Computed values

| formula | symmetry | system | method | result |
|---|---|---|---|---|
| HfSiC2 | P3m1 | - | PET-OMAD-S (machine-learned potential) | formation energy -0.06 eV/atom |
| Ag2HgO4Si | Pc, monoclinic | uniaxially strained by -0.8% along [010] | SevenNet-l3i5 (machine-learned potential) | energy relative to the unstrained cell 0.135 meV/atom; uniaxial stress, positive in tension -0.336 GPa |
| antiperovskite Li3OBr | Pm-3m | - | PBE+D3 | lowest optical phonon at the zone centre (negative if imaginary) 166.5 cm⁻¹ |
| BeZn2 | Amm2, orthorhombic | (100) biaxial strain, ε = +1% | PBE | lattice constant a 4.018 Å; lattice constant b 2.694 Å; lattice constant c 14.22 Å; density 6.034 g/cm³; mean distance to the nearest neighbour 2.526 Å; shortest distance from Zn to its first shell of neighbours 2.489 Å |